Calculated properties

crystal & system & functional & remark & log10 of the uptake rate on O-covered W over that on SiO2 (150 °C) \\
\hline
W(110), with half a layer of O in threefold hollows (2×1) versus amorphous SiO2 with 4.1 OH per nm² & initial uptake of (cyclopentadienyl)tris(dimethylamido)hafnium with no inhibitor, precursor partial pressure 10 Pa & transition-state theory on optB88-vdW//r2SCAN+rVV10 (no better than guessing on published processes) & r2SCAN+rVV10 missed its lab check on sticking probabilities; first steps on ideal surfaces, not a film's selectivity; one patch of a glass that a learned potential made; the slab has a lower form; this approach missed its lab check on selectivity; uptake on O-covered W may be too high & -0.5 \\